TaSi2 (tantalum disilicide) in P6_222, Ge dissolved, chemical-potential range limited by precipitation of the pure elements or by vacancies forming spontaneously, without other compounds as competing phases by RPBE on r2SCAN geometries (remark: the same calculation in r2SCAN missed its lab check) → equilibrium activation energy of diffusion by Si vacancies, from its most stable site (Ta-rich) 1.81 eV, equilibrium activation energy of diffusion by Si vacancies, from its most stable site (Si-rich) 2.48 eV
TiSi2 (titanium disilicide) in Fddd, Au dissolved, chemical-potential range limited by precipitation of the pure elements or by vacancies forming spontaneously, without other compounds as competing phases by PBEsol on r2SCAN geometries (remark: the same calculation in r2SCAN missed its lab check) → equilibrium activation energy of diffusion by Si vacancies, from its most stable site (Ti-rich) 2.36 eV, equilibrium activation energy of diffusion by Si vacancies, from its most stable site (Si-rich) 4.26 eV
WSi2 (tungsten disilicide) in I4/mmm, Mg dissolved, chemical-potential range limited by precipitation of the pure elements or by vacancies forming spontaneously, without other compounds as competing phases by PBEsol on r2SCAN geometries (remark: the same calculation in r2SCAN missed its lab check; may not be converged with the cell's size; this route is in doubt) → equilibrium activation energy of diffusion by Si vacancies, from its most stable site (W-rich) 2.51 eV, equilibrium activation energy of diffusion by Si vacancies, from its most stable site (Si-rich) 3.18 eV
CoSi2 (cobalt disilicide) in Fm-3m, Li dissolved, chemical-potential range limited by precipitation of the pure elements or by vacancies forming spontaneously, without other compounds as competing phases by r2SCAN meta-GGA (remark: this method missed its lab check; this route is in doubt) → equilibrium activation energy of diffusion by Si vacancies, from its most stable site (Co-rich) 4.41 eV, equilibrium activation energy of diffusion by Si vacancies, from its most stable site (Si-rich) 5.64 eV
MoSi2 (molybdenum disilicide) in I4/mmm, Al dissolved, chemical-potential range limited by precipitation of the pure elements or by vacancies forming spontaneously, without other compounds as competing phases by r2SCAN meta-GGA (remark: this method missed its lab check; may not be converged with the cell's size; this route is in doubt) → equilibrium activation energy of diffusion by Si vacancies, from its most stable site (Mo-rich) 2.48 eV, equilibrium activation energy of diffusion by Si vacancies, from its most stable site (Si-rich) 3.19 eV
NiSi (nickel monosilicide) in Pnma, Pd dissolved, chemical-potential range limited by precipitation of the pure elements or by vacancies forming spontaneously, without other compounds as competing phases by optB86b-vdW on r2SCAN geometries (remark: the same calculation in r2SCAN missed its lab check; may not be converged with the cell's size; this route is in doubt) → equilibrium activation energy of diffusion by Si vacancies, from its most stable site (Ni-rich) 2.05 eV, equilibrium activation energy of diffusion by Si vacancies, from its most stable site (Si-rich) 4.91 eV